Computed values

LaCu3 [Pnma] by DFT (r2SCAN) => average volume per atom 17.5 Å3/atom
Mn2FeAl3 [P4/mmm], gap: HSE06 by Meep, on r2SCAN => best focus (BF) difference between two pitches on the photomask 7.3 nm, contrast of the reticle's dense line/space pattern 93.2 %